First-principles data

[DFT (PBE)] IrCo2 (space group #71), +4.5% biaxial strain in the (010) plane, other dimensions held: nearest-neighbor distance averaged over all atoms = 2.608 Å, minimum distance from Co to its nearest neighbors = 2.593 Å, distance from cobalt to the furthest atom in its first coordination sphere = 2.745 Å
[rev-vdW-DF2] SnGeSeTe (space group Pmn21), -1% uniaxial strain along [001]: computed band gap = 0.2 eV